First-principles data

HSE06 hybrid DFT gives InAl$_3$Mg$_2$S$_8$ in R$\bar{3}$m (remark: doubtful: it includes the strain energy of another functional's geometry) an energy of mixing from MgIn2S4 and MgAl2S4 in the Fd-3m structure of 13.69 meV/atom.